- silver at a Σ7 (321)[-111] symmetrical tilt grain boundary in face-centered cubic rhodium, with 1.23 solute atoms per square nanometre: RPBE (remark: the same calculation in r2SCAN missed its lab check) E_seg at the most stable site (reference: most stable site in bulk Rh, negative = bound) -0.29 eV